Computed values

compound  space group  functional  result
V2WRh9  R-3m  r2SCAN  V-site V$_{zz}$ -1.23 ×10²¹ V/m²; asymmetry parameter of the electric field gradient at V 0.00; V NQCC (absolute value) 1.55 MHz; max. NQR freq. (V) 0.332 MHz; W-site V$_{zz}$ -5.10 ×10²¹ V/m²; asymmetry parameter of the electric field gradient at W 0.00
Y$_2$AgSi  Amm2, orthorhombic  r2SCAN  Ag-site V$_{zz}$ 5.92 ×10²¹ V/m²; asymmetry parameter of the electric field gradient at Ag 0.71; Si-site V$_{zz}$ -1.39 ×10²¹ V/m²; asymmetry parameter of the electric field gradient at Si 0.17
EuPdIn$_4$  Cmcm, orthorhombic  r2SCAN  Eu-site V$_{zz}$ 8.33 ×10²¹ V/m²; asymmetry parameter of the electric field gradient at Eu 0.13; Eu NQCC (absolute value) 182 MHz; max. NQR freq. (Eu) 54.4 MHz; Pd-site V$_{zz}$ 1.76 ×10²¹ V/m²; asymmetry parameter of the electric field gradient at Pd 0.21
Ba$_3$Ni$_4$Ga$_4$  I$\bar{4}$3m, cubic  r2SCAN  Ba-site V$_{zz}$ -20.1 ×10²¹ V/m²; asymmetry parameter of the electric field gradient at Ba 0.00; Ba NQCC (absolute value) 115 MHz; max. NQR freq. (Ba) 57.5 MHz; Ni-site V$_{zz}$ -0.99 ×10²¹ V/m²; asymmetry parameter of the electric field gradient at Ni 0.00
PrPtGa  Pnma, orthorhombic  r2SCAN  Ga-site V$_{zz}$ 5.58 ×10²¹ V/m²; asymmetry parameter of the electric field gradient at Ga 0.27; Ga NQCC (absolute value) 23.1 MHz; max. NQR freq. (Ga) 11.7 MHz
CsTl$_2$Bi$_2$Cl$_9$  P$\bar{3}$m1, trigonal  r2SCAN+rVV10  Cs-site V$_{zz}$ 0.97 ×10²¹ V/m²; asymmetry parameter of the electric field gradient at Cs 0.00; Cs NQCC (absolute value) 0.081 MHz; max. NQR freq. (Cs) 0.017 MHz; Tl-site V$_{zz}$ -2.88 ×10²¹ V/m²; asymmetry parameter of the electric field gradient at Tl 0.00
Ba$_3$Fe$_2$Sn$_7$  Cmmm, orthorhombic  r2SCAN  Fe-site V$_{zz}$ -1.63 ×10²¹ V/m²; asymmetry parameter of the electric field gradient at Fe 0.53
CoGaCrO4  P4122  r2SCAN+U  Co-site V$_{zz}$ -11.3 ×10²¹ V/m²; asymmetry parameter of the electric field gradient at Co 0.36; Co NQCC (absolute value) 114 MHz; max. NQR freq. (Co) 24.2 MHz; Ga-site V$_{zz}$ -1.83 ×10²¹ V/m²; asymmetry parameter of the electric field gradient at Ga 0.94
YIr$_2$Ga$_2$  P4/nmm, tetragonal  r2SCAN  Y-site V$_{zz}$ 0.93 ×10²¹ V/m²; asymmetry parameter of the electric field gradient at Y 0.00
TlAg2ScF6  R-3  r2SCAN  Tl-site V$_{zz}$ 6.00 ×10²¹ V/m²; asymmetry parameter of the electric field gradient at Tl 0.00; Ag-site V$_{zz}$ 6.82 ×10²¹ V/m²; asymmetry parameter of the electric field gradient at Ag 0.00; Sc-site V$_{zz}$ -0.46 ×10²¹ V/m²; asymmetry parameter of the electric field gradient at Sc 0.00
RbAcAu$_2$Sb$_2$  P$\bar{3}$m1, trigonal  r2SCAN+rVV10  Rb-site V$_{zz}$ -1.91 ×10²¹ V/m²; asymmetry parameter of the electric field gradient at Rb 0.00; Rb NQCC (absolute value) 6.17 MHz; max. NQR freq. (Rb) 3.09 MHz; Ac-site V$_{zz}$ 3.05 ×10²¹ V/m²; asymmetry parameter of the electric field gradient at Ac 0.00
TaIrZn$_2$  Pmmn, orthorhombic  r2SCAN  Ta-site V$_{zz}$ 18.1 ×10²¹ V/m²; asymmetry parameter of the electric field gradient at Ta 0.70; Ta NQCC (absolute value) 1388 MHz; max. NQR freq. (Ta) 282 MHz; Zn-site V$_{zz}$ 6.69 ×10²¹ V/m²; asymmetry parameter of the electric field gradient at Zn 0.58
Mg$_2$PdSn  Pmmn, orthorhombic  r2SCAN  Mg-site V$_{zz}$ 0.48 ×10²¹ V/m²; asymmetry parameter of the electric field gradient at Mg 0.82; Mg NQCC (absolute value) 2.31 MHz; max. NQR freq. (Mg) 0.628 MHz; Pd-site V$_{zz}$ -0.37 ×10²¹ V/m²; asymmetry parameter of the electric field gradient at Pd 0.08
Sc$_4$Mg$_3$Ga  P4/mmm, tetragonal  r2SCAN  Ga-site V$_{zz}$ -3.08 ×10²¹ V/m²; asymmetry parameter of the electric field gradient at Ga 0.06; Ga NQCC (absolute value) 12.7 MHz; max. NQR freq. (Ga) 6.37 MHz
La3Ga2  C2/c  r2SCAN  Ga-site V$_{zz}$ -3.06 ×10²¹ V/m²; asymmetry parameter of the electric field gradient at Ga 0.66; Ga NQCC (absolute value) 12.6 MHz; max. NQR freq. (Ga) 6.76 MHz
Sc$_6$NiBi$_2$  P$\bar{6}$2m, hexagonal  r2SCAN  Ni-site V$_{zz}$ 4.76 ×10²¹ V/m²; asymmetry parameter of the electric field gradient at Ni 0.00; Ni NQCC (absolute value) 18.7 MHz; max. NQR freq. (Ni) 9.33 MHz; Bi-site V$_{zz}$ -2.98 ×10²¹ V/m²; asymmetry parameter of the electric field gradient at Bi 0.00
RbLiBe$_2$Cl$_6$  R$\bar{3}$, rhombohedral  r2SCAN+rVV10  Cl-site V$_{zz}$ 9.14 ×10²¹ V/m²; asymmetry parameter of the electric field gradient at Cl 0.50; Cl NQCC (absolute value) 18.1 MHz; max. NQR freq. (Cl) 9.40 MHz
Y$_2$InS  R$\bar{3}$m, rhombohedral  r2SCAN+rVV10  Y-site V$_{zz}$ 0.99 ×10²¹ V/m²; asymmetry parameter of the electric field gradient at Y 0.00; In-site V$_{zz}$ -26.4 ×10²¹ V/m²; asymmetry parameter of the electric field gradient at In 0.00; In NQCC (absolute value) 492 MHz; max. NQR freq. (In) 82.0 MHz
YSc2GaO  P4/mmm  r2SCAN  Ga-site V$_{zz}$ 2.54 ×10²¹ V/m²; asymmetry parameter of the electric field gradient at Ga 0.00; Ga NQCC (absolute value) 10.5 MHz; max. NQR freq. (Ga) 5.24 MHz; O-site V$_{zz}$ -0.61 ×10²¹ V/m²; asymmetry parameter of the electric field gradient at O 0.00
LaAg6Zn6  Immm  r2SCAN  La-site V$_{zz}$ 3.53 ×10²¹ V/m²; asymmetry parameter of the electric field gradient at La 0.60; La NQCC (absolute value) 17.6 MHz; max. NQR freq. (La) 3.63 MHz
Rb$_5$Br$_2$Cl$_3$  C2/m, monoclinic  r2SCAN+rVV10  Br-site V$_{zz}$ 1.15 ×10²¹ V/m²; asymmetry parameter of the electric field gradient at Br 0.24; Br NQCC (absolute value) 8.55 MHz; max. NQR freq. (Br) 4.32 MHz
BiMnInO$_6$  P$\bar{3}$1c, trigonal  r2SCAN+U  Bi-site V$_{zz}$ 17.5 ×10²¹ V/m²; asymmetry parameter of the electric field gradient at Bi 0.02; Bi NQCC (absolute value) 178 MHz; max. NQR freq. (Bi) 29.7 MHz; Mn-site V$_{zz}$ -0.16 ×10²¹ V/m²; asymmetry parameter of the electric field gradient at Mn 0.26
VCo5Ga4  P4/mmm  r2SCAN  V-site V$_{zz}$ 3.08 ×10²¹ V/m²; asymmetry parameter of the electric field gradient at V 0.05; V NQCC (absolute value) 3.87 MHz; max. NQR freq. (V) 0.828 MHz
Rb$_3$Bi$_2$Br$_3$Cl$_6$  P321, trigonal  r2SCAN+rVV10  Bi-site V$_{zz}$ -5.13 ×10²¹ V/m²; asymmetry parameter of the electric field gradient at Bi 0.00; Bi NQCC (absolute value) 52.3 MHz; max. NQR freq. (Bi) 8.72 MHz; Br-site V$_{zz}$ 21.3 ×10²¹ V/m²; asymmetry parameter of the electric field gradient at Br 0.07
C5H9NO6S  P-1  r2SCAN+rVV10  N-site V$_{zz}$ 2.70 ×10²¹ V/m²; asymmetry parameter of the electric field gradient at N 0.26; N NQCC (absolute value) 1.33 MHz; max. NQR freq. (N) 1.09 MHz; S-site V$_{zz}$ -24.9 ×10²¹ V/m²; asymmetry parameter of the electric field gradient at S 0.67
Pt$_9$Al$_2$Sn  P4/mmm, tetragonal  r2SCAN  Al-site V$_{zz}$ -0.22 ×10²¹ V/m²; asymmetry parameter of the electric field gradient at Al 0.00; Al NQCC (absolute value) 0.774 MHz; max. NQR freq. (Al) 0.232 MHz; Sn-site V$_{zz}$ 4.24 ×10²¹ V/m²; asymmetry parameter of the electric field gradient at Sn 0.00
Ru$_3$RhAl$_4$  P4/mmm, tetragonal  r2SCAN  Rh-site V$_{zz}$ -2.11 ×10²¹ V/m²; asymmetry parameter of the electric field gradient at Rh 0.00
HfSnBr$_6$  P$\bar{3}$1c, trigonal  r2SCAN+rVV10  Hf-site V$_{zz}$ -0.129 ×10²¹ V/m²; asymmetry parameter of the electric field gradient at Hf 0.00; Hf NQCC (absolute value) 10.5 MHz; max. NQR freq. (Hf) 2.26 MHz; Sn-site V$_{zz}$ 1.27 ×10²¹ V/m²; asymmetry parameter of the electric field gradient at Sn 0.00
NaPb$_2$YBr$_8$  P2/m, monoclinic  r2SCAN+rVV10  Na-site V$_{zz}$ 0.174 ×10²¹ V/m²; asymmetry parameter of the electric field gradient at Na 0.81; Na NQCC (absolute value) 0.438 MHz; max. NQR freq. (Na) 0.242 MHz; Pb-site V$_{zz}$ 6.78 ×10²¹ V/m²; asymmetry parameter of the electric field gradient at Pb 0.71
AgCuSbO4  Imma  r2SCAN+U  Ag-site V$_{zz}$ 5.34 ×10²¹ V/m²; asymmetry parameter of the electric field gradient at Ag 0.97; Cu-site V$_{zz}$ -11.0 ×10²¹ V/m²; asymmetry parameter of the electric field gradient at Cu 0.30; Cu NQCC (absolute value) 58.7 MHz; max. NQR freq. (Cu) 29.8 MHz
CaPdPb  P-62m  r2SCAN  Ca-site V$_{zz}$ 0.74 ×10²¹ V/m²; asymmetry parameter of the electric field gradient at Ca 0.15; Ca NQCC (absolute value) 0.733 MHz; max. NQR freq. (Ca) 0.157 MHz; Pb-site V$_{zz}$ -27.6 ×10²¹ V/m²; asymmetry parameter of the electric field gradient at Pb 0.35
Sc$_4$Zr$_5$  I4/mmm, tetragonal  r2SCAN  Sc-site V$_{zz}$ 0.13 ×10²¹ V/m²; asymmetry parameter of the electric field gradient at Sc 0.35; Sc NQCC (absolute value) 0.697 MHz; max. NQR freq. (Sc) 0.147 MHz